InIrF6 [R-3] by HSE06 → theoretical VBM–CBM gap 3.6 eV